DFT results

According to r²SCAN+SOC, tetragonal Ir3CuZn4 in I4/mmm (remark: doubtful: it includes the strain energy of another functional's geometry) has a formation enthalpy of -0.19 eV per atom.